Simulation summary

PET-MAD-S 1.6+D3(BJ) (machine-learned potential) predicts that substitutional As on the P site in TaPO5 (P4/nmm, No. 129) (substitution level 1/8) has a substitution energy of 4.28 eV.

r²SCAN+rVV10 gives substitutional vanadium on the Mo site in ZnMo3 (Pm-3n, No. 223) (substitution level 1/24) (remark: doubtful: it includes the strain energy of another functional's geometry) a substitution energy of -0.05 eV.

DFT (PBEsol) predicts that Si substituting for Ni in Zr3NiO (Cmcm) (1 in 6) has a substitution energy of -0.64 eV.

optB86b-vdW gives substitutional As on the N site (site 2 of 2) in GaCaLiN2 (P2_1/c, No. 14) (substitution level 1/16) (remark: doubtful: it includes the strain energy of another functional's geometry) a substitution energy of 2.45 eV.